Computed values

| Formula | Symmetry | Functional | Magnetic moment per atom [μB per atom] |
|---|---|---|---|
| MoN2 | R3m | r2SCAN meta-GGA | 0.00 |